Simulation summary

Calculations on the reaction [C2H3O2]* + Hf(NO3)4 → NO3* + [C2H3O2]Hf(NO3)3* at a full inhibitor layer of acetic acid (bound by AcOH + OH* → C2H3O2* + H2O; 6.7 per nm²), less one molecule per cell, on amorphous HfO2 with 6.7 OH per nm² (1.19 nm² cell) with r²SCAN+rVV10 (remark: not checked against measurements; one patch of a glass that a learned potential made) yield a reaction energy before product desorption, relative to the separated reactants of -0.73 eV.

Calculations on Co(CO)3(NO) adsorbed on bare (0001) face of cobalt (slab cell with a surface area of 0.84 nm²) with transition-state theory on rev-vdW-DF2//r²SCAN+rVV10 (remark: this method missed its lab check on desorption) yield an activation energy for molecular desorption from the Arrhenius equation at 250 °C of 2.55 eV, a log10 of the rate coefficient for molecular desorption in s⁻¹ at 150 °C of -11.8, a log10 of the rate coefficient for molecular desorption in s⁻¹ at 250 °C of -5.9, a log10 of the rate coefficient for molecular desorption in s⁻¹ at 350 °C of -2.0 and a log10 of the rate coefficient for molecular desorption in s⁻¹ at 450 °C of 0.8.

With transition-state theory on optB88-vdW//r²SCAN+rVV10, we obtain for the reaction [C6H6N]* + AlCl3 → Cl* + [C6H6N]AlCl2 at a full inhibitor layer of aniline (bound by aniline → C6H6N* + ½ H2; 5.4 per nm²), less one molecule per cell, on bare (111) face of copper (1.48 nm² supercell, gas pressure 10 Pa) (remark: not checked against measurements; a lower path may exist; with estimated vibrations) an Arrhenius activation energy of the reaction from the adsorbed state at 250 °C of 1.20 eV, a log10 of the first-order rate constant for reaction of the adsorbed species, in s⁻¹, at 250 °C of 1.5 and a log10 of the fraction of impinging molecules that react at 250 °C of -5.6.

With transition-state theory on ωB97M-V//r²SCAN+rVV10, we obtain for MoO2Cl2 adsorbed on GaN(0001) with every outermost Ga atom capped, 75% by OH and 25% by H₂O (1.05 nm² supercell, gas pressure 10 Pa) (remark: not checked against measurements; includes a rearrangement of the surface; the polar slab has an unscreened field; the slab has a lower form) a log10 of the equilibrium site occupancy (fraction of sites) by the intact molecule at 250 °C, neglecting reactions of -1.9.

With transition-state theory on rev-vdW-DF2//r²SCAN+rVV10, we obtain for the reaction [C6H5N]H* + AlH3(NMe3) → [C6H5N]AlH2(NMe3)* + H2 (AlH3(NMe3) = trihydrido(trimethylamine)aluminium) at a full inhibitor layer of aniline (bound by aniline → C6H6N* + ½ H2; 4.5 per nm²) on bare TiN(100) surface (1.78 nm² supercell, gas pressure 10 Pa) (remark: not checked against measurements; its electronic state is in doubt; with estimated vibrations) an Arrhenius activation energy of the reaction from the adsorbed state at 250 °C of 2.25 eV and a log10 of the first-order rate constant for reaction of the adsorbed species, in s⁻¹, at 250 °C of -9.2.

Calculations on the reaction O-H* + HfCl4 → O-HfCl3* + HCl at a full inhibitor layer of butylphosphonic acid (bound by BuPO3H2 + OH* → PC4H10O3* + H2O; 1.4 per nm²), less one molecule per cell, on amorphous WO₃ slab with a surface OH density of 4.1 per nm², modeling the native oxide on tungsten (slab cell with a surface area of 1.46 nm²) with rev-vdW-DF2//r²SCAN+rVV10 (remark: not checked against measurements; one patch of a glass that a learned potential made) yield a ΔE‡ relative to the separated reactants of -0.39 eV, a ΔE‡ (from the adsorbed state) of 0.53 eV, an increase in TS energy caused by the inhibitor, relative to the uninhibited surface, each at its best site of 0.22 eV, a reaction energy before product desorption, relative to the separated reactants of -0.75 eV and a reaction energy to the fully separated products, referenced to the separated reactants of -0.75 eV.

Calculations on the reaction O-H* + Y(MeCp)3 → O-Y(MeCp)2* + MeCpH (Y(MeCp)3 = tris(methylcyclopentadienyl)yttrium) at a full inhibitor layer of (dimethylamino)trimethylsilane (bound by SiMe3(NMe2) + H* → SiC3H9* + C2H7N; 2.8 per nm²), less one molecule per cell, on a-SiO₂ with a surface OH coverage of 4.1 per nm² (1.45 nm² supercell, gas pressure 10 Pa) with transition-state theory on HSE06-D3(BJ)//r²SCAN+rVV10 (remark: not checked against measurements; one patch of a glass that a learned potential made; the slab has a lower form; with estimated vibrations) yield an Arrhenius activation energy of the reaction from the adsorbed state at 250 °C of 0.96 eV, a log10 of the first-order rate constant for reaction of the adsorbed species, in s⁻¹, at 250 °C of 1.8, a log10 kr (reverse reaction, kr in s⁻¹) at 250 °C of 5.3 and a log10 of the fraction of impinging molecules that react at 250 °C of -7.6.

Calculations on the reaction O-H* + MoF6 → O-MoF5* + HF on hydroxylated rutile-type SnO₂(110) with 4.7 μ1-OH and 4.7 μ2-OH per nm² (1.29 nm² supercell, gas pressure 10 Pa) with transition-state theory on ωB97M-V//r²SCAN+rVV10 (remark: r2SCAN+rVV10 missed its lab check on sticking probabilities; a lower path may exist; a proton moves first, over the path's highest saddle; includes a surface proton's move; other bonds change too; sensitive to the slab's thickness) yield a log10(r_net / s⁻¹) per site at 150 °C, competing reactions neglected of 3.8, a log10(r_net / s⁻¹) per site at 250 °C, competing reactions neglected of 3.1, a log10(r_net / s⁻¹) per site at 350 °C, competing reactions neglected of 2.5 and a log10(r_net / s⁻¹) per site at 450 °C, competing reactions neglected of 2.1.

Calculations on the reaction Hf(MeCp)2Me2 → C14H19Hf* + H* (by C-H scission; Hf(MeCp)2Me2 = dimethylbis(methylcyclopentadienyl)hafnium) at a full inhibitor layer of acetylacetone (enol) (bound by Hacac → C5H7O2* + ½ H2; 2.7 per nm²) on bare (110) face of tungsten (1.48 nm² supercell, gas pressure 10 Pa) with transition-state theory on optB88-vdW//r²SCAN+rVV10 (remark: not checked against measurements; with estimated vibrations) yield an Arrhenius activation energy of the reaction from the adsorbed state at 250 °C of 1.81 eV, a log10 of the first-order rate constant for reaction of the adsorbed species, in s⁻¹, at 250 °C of -6.1 and a log10 of the fraction of impinging molecules that react at 250 °C of -17.4.

With transition-state theory on optB88-vdW//r²SCAN+rVV10, we obtain for the reaction Si-H* + Hf(MeCp)2Me(OMe) → Si-Me* + HfH(MeCp)2(OMe) (Hf(MeCp)2Me(OMe) = methoxo(methyl)bis(methylcyclopentadienyl)hafnium) on H-terminated Si(110) (one H per top-layer Si atom) (1.25 nm² supercell, gas pressure 10 Pa) (remark: r2SCAN+rVV10 missed its lab check on sticking probabilities; with estimated vibrations) a log10(r_net / s⁻¹) per site at 150 °C, competing reactions neglected of -18.4, a log10(r_net / s⁻¹) per site at 250 °C, competing reactions neglected of -15.4, a log10(r_net / s⁻¹) per site at 350 °C, competing reactions neglected of -13.3 and a log10(r_net / s⁻¹) per site at 450 °C, competing reactions neglected of -11.8.

Calculations on an inhibitor layer of (dimethylamino)dimethyl(octyl)silane (bound by SiMe2(nOct)(NMe2) → SiC12H28N* + ½ H2) on bare (0001) face of ruthenium (1.57 nm² surface unit cell, packing density 0.6 molecules/nm²) with r²SCAN+rVV10 yield a mean surface-adsorbate C-Ru bond length of 2.25 Å, a mean surface-adsorbate N-Ru bond length of 2.29 Å, a mean Q_Bader of a molecule's largest adsorbed fragment of -0.38 e and a change in the cell's dipole moment from the uninhibited surface (positive if its positive end points outward) of 1.07 e Å.

Calculations on tricarbonyl(2,3-dimethylbutadiene)ruthenium adsorbed on amorphous Al2O3 with 7.2 F per nm² (1.11 nm² cell, gas at 10 Pa) with transition-state theory on optB88-vdW//r²SCAN+rVV10 (remark: not checked against measurements; one patch of a glass that a learned potential made; the slab has a lower form) yield a log10 of the equilibrium site occupancy (fraction of sites) by the intact molecule at 250 °C, neglecting reactions of -2.6.